Task: estimate the HSE06 result for the point defect N_i in cubic boron nitride (charge +1, spin 1, about D2d symmetry, nucleus: B with 4 N at 1.55 to 1.59 Å, 2.87 Å from the atom with the most spin, mean of 8 alike) (remark: in a test radical the isotropic part was over 25% off the all-electron value).
Answer: isotropic ¹¹B hyperfine coupling constant 0.07 MHz and axial part b of the boron-11 hyperfine tensor (where A∥ = a + 2b) 0.75 MHz